DFT results

Compound	Case	Functional	Remark	Mean energy of the minority-spin Tl s level in the conduction band (above the valence band edge) [eV]	Bottom of the minority-spin Tl s level in the conduction band (above the valence band edge) [eV]	Top of the minority-spin Tl s level in the conduction band (above the valence band edge) [eV]	Filling of the minority-spin Tl s level in the conduction band [%]	Share on Tl of the minority-spin Tl s level in the conduction band [%]
ZnO (P63mc) with Tl on 6.25% of the Zn sites (2.6×10²¹ cm⁻³)	periodic array of neutral dopants, at the undoped r2SCAN lattice, no spin-orbit coupling	TASK on r²SCAN geometries	not checked against measurements; its carriers are neither clearly free nor bound	2.28	1.23	2.62	17	34